[DFT-r2SCAN] Ga-Zn-O in the amorphous phase (Ga:Zn at. ratio 5:1), Ga atom (bonded to 4 O; 3.39 Å from the defect) at interstitial H (charge -1; as H on metal; nearest metals Ga at 1.5 Å, Ga at 2.7 Å, Ga at 2.8 Å, Ga at 3.2 Å and Zn at 3.4 Å) (remark: such values missed their lab check; a learned potential made the glass; usually not the lowest form at this charge): quadrupole coupling C_Q of ⁷¹Ga = 15.7 MHz, field-gradient asymmetry η = 0.49
[DFT-PBEsol] bare (0001)-oriented Ru, band of the Al-O stretch of O bonded to Al, C and Ru (one mode per cell) at the reacting site after the step AlMe2(OiPr) → AlMe(OiPr)* + Me*, supercell cross-section 1.0 nm² (remark: not checked against measurements; the product may have lower forms): infrared intensity (per cell, field normal to the surface) = 2.6 km/mol